r²SCAN gives the (101) facet of intermetallic Sc5Co4Pd [P4/mmm, tetragonal] (film thickness 9.1 Å) a near-Fermi-level density of states (DOS, window half-width ≈ 0.2 eV) of 0.766 states/eV per atom.
HISS gives the (100) facet of CaNi2P4 (calcium nickel phosphide) [Fddd, orthorhombic] (film thickness 5.1 Å) a near-Fermi-level density of states (DOS, window half-width ≈ 0.2 eV) of 0.286 states/eV per atom.
HSEsol predicts that the (100) surface of MoAl [P4/nmm] (4.8 Å film) has a near-Fermi-level density of states (DOS, window half-width ≈ 0.2 eV) of 0.590 states/eV per atom.
HSE06 predicts that the (010) surface of Sc3Zn4Al2 [C2/m] (8.6 Å film) has a near-Fermi-level density of states (DOS, window half-width ≈ 0.2 eV) of 0.617 states/eV per atom.
GGA-PBEsol predicts that the (001) surface of Ir2NiO6 [P42/mnm] (4.6 Å film) (remark: doubtful) has a near-Fermi-level density of states (DOS, window half-width ≈ 0.2 eV) of 0.861 states/eV per atom, a spin polarization near EF of 60.80 % and a largest local spin magnetic moment μ_spin of 0.559 μ_B.
vdW-DF predicts that a (010) slab of Y2CuTe (yttrium copper telluride) (about 11 Å thick, orientation given in the ordered crystal's axes, with sulfur in place of the outermost tellurium) has a near-Fermi-level density of states (DOS, window half-width ≈ 0.2 eV) of 0.884 states/eV per atom.
rVV10 predicts that a sheet of Hf3S2SeTe3 [Cm] (1 layer) has a near-Fermi-level density of states (DOS, window half-width ≈ 0.2 eV) of 0.212 states/eV per atom.
HSEsol gives the (001) facet of intermetallic TaNb2W8 [C2/m, monoclinic] (film thickness 13.7 Å) a near-Fermi-level density of states (DOS, window half-width ≈ 0.2 eV) of 0.520 states/eV per atom.
r2SCAN+SOC predicts that Nb3Al2 [P4/mbm] has a near-Fermi-level density of states (DOS, window half-width ≈ 0.2 eV) of 0.372 states/eV per atom.
r2SCAN+SOC gives the (101) facet of body-centered tetragonal Sn [I4/mmm, tetragonal] (film thickness 10.3 Å) (remark: doubtful) a near-Fermi-level density of states (DOS, window half-width ≈ 0.2 eV) of 0.475 states/eV per atom.
r2SCAN+D4 predicts that the (11-20) facet of intermetallic BaMgAu2Al2 [P-3m1, trigonal] (film thickness 9.0 Å) has a near-Fermi-level density of states (DOS, window half-width ≈ 0.2 eV) of 0.410 states/eV per atom.
WC predicts that the (10-10) surface of Sc4Rh2CuZn [R-3m] (5.3 Å film) has a near-Fermi-level density of states (DOS, window half-width ≈ 0.2 eV) of 0.889 states/eV per atom.
HSE06 gives the (100) facet of intermetallic Mg4AgCu [I422, tetragonal] (film thickness 9.7 Å) (remark: doubtful) a near-Fermi-level density of states (DOS, window half-width ≈ 0.2 eV) of 0.341 states/eV per atom.
rev-vdW-DF2 predicts that the (010) facet of intermetallic Ti2Pt3 [Cmcm, orthorhombic] (film thickness 9.5 Å) has a near-Fermi-level density of states (DOS, window half-width ≈ 0.2 eV) of 0.764 states/eV per atom.
HSE06 gives the (101) facet of intermetallic Mg4YPt5 [P4/mmm, tetragonal] (film thickness 9.8 Å) a near-Fermi-level density of states (DOS, window half-width ≈ 0.2 eV) of 0.259 states/eV per atom.
optB88-vdW predicts that the (100) surface of Pd2Cu2Sn [C2/m] (12.6 Å film) has a near-Fermi-level density of states (DOS, window half-width ≈ 0.2 eV) of 0.391 states/eV per atom.